crystal  system  theory  total spin population on the Si atoms [electrons]  total spin population on the Zr atoms [electrons]
Si-I  zirconium interstitial (Zr_i), charge q = +2, electron spin 1, symmetry ≈ C_3v  r²SCAN on HSE06 geometries  1.38  0.62